Within r2SCAN, NaAuHfO3 (space group Imma) is found to have a D_calc of 6.85 g/cc, an E_compound − E_competing phases of 164 meV/atom and a cohesive energy E_c of 5.48 eV per atom.